At the EAM (force field) level, cubic CuAl₃(111) surface (space group Pm3̄m, #221) (t_film = 6.7 Å) shows a surface formation energy of 1.09 J/m^2.

At the PBE level, the (110) surface of ScVMnCo (space group P4mm) (8.3 Å film) (remark: doubtful: it includes the strain energy of another functional's geometry) shows a surface formation energy of 1.96 J/m^2.

According to PBE, tetragonal HfBiZn(110) surface (space group P4/mmm, #123) (t_film = 9.1 Å) (remark: doubtful: it includes the strain energy of another functional's geometry) has a surface formation energy of 0.66 J/m^2.

According to PBEsol, hexagonal HfMoN₂(112̄0) surface (space group P6̄m2, #187) (t_film = 8.8 Å) has an electron work function of 4.07 eV.

According to PBE, the V_Se[0] defect in pyrite-type PdSe₂ (24-atom host supercell, Se-rich regime) has a defect formation enthalpy ΔHf of 0.97 eV.

According to HSE06, trigonal MgZn₂Se₃(112̄0) surface (space group P3m1, #156) (t_film = 6.1 Å) has a computed minimum direct band gap of 3.203 eV.

According to HSE06@PBE, monoclinic ordered Sn₀.₂Ge₀.₈S₀.₂Te₀.₈(010) surface (space group Cm, #8) (t_film = 6.3 Å) has a computed minimum direct band gap of 1.026 eV.

According to r2SCAN+D3(BJ), rock-salt KCl (space group Fm-3m) (remark: doubtful: it includes the strain energy of another functional's geometry) has a ΔHf of -2.30 eV/atom. Measurements on KCl (Fm-3m) find a formation enthalpy of -435.9 kJ/mol (sylvite, 298 K).

At the r2SCAN level, rhombohedral AgCuAl₂(112̄0) surface (space group R3m, #160) (t_film = 7.2 Å) shows a DOS near EF (about ±0.2 eV) of 0.298 states/eV per atom.

According to MACE-MPA-0 (machine-learned potential), SnPbGe2Si2 (space group Cm) has a ΔHf of 0.18 eV/atom.

At the rev-vdW-DF2 level, hexagonal WZrSb₂Cl₂ (space group P6̄m2, #187) shows a lattice parameter along the a axis of 3.298 Å and a unit-cell parameter c of 14.49 Å.

According to PBE+D3(BJ), GaAs has a computed width of the largest electronic gap close to EF of 0.377 eV and a computed E_LUMO − E_HOMO of 0.377 eV. Experiment gives it a band gap of 1.42 eV (300 K, bulk).

According to SevenNet-l3i5 (machine-learned potential), trigonal CuNiSeS (space group P3m1, #156) has a ΔHf of -0.19 eV/atom.

According to LDA, orthorhombic CoNi₂SiGe₅ (space group Imm2, #44) has a DOS near EF (about ±0.4 eV) of 0.371 states/eV per atom.

At the MEAM (force field) level, MnFe2Co (space group Cmmm) shows a frequency of the lowest Γ-point optical mode (negative values denote imaginary frequencies) of 70.57 cm-1.

At the optB88-vdW level, orthorhombic Ta₂NbGe₆(001) surface (space group C222, #21) (t_film = 20.3 Å) shows a DOS near EF (about ±0.2 eV) of 0.566 states/eV per atom.